{"compound": "K₂Sn₂S₅", "space_group": "#15", "system": "on the r2SCAN+rVV10 structure", "method": "evGW0", "calculated smallest valence-to-conduction band separation at the same k-point [eV]": 3.16}
{"compound": "chalcopyrite LiGaTe₂", "method": "B3LYP", "calculated smallest valence-to-conduction band separation at the same k-point [eV]": 2.61, "lab value": "band gap 2.41 eV (chalcopyrite, single crystal, 298 K)"}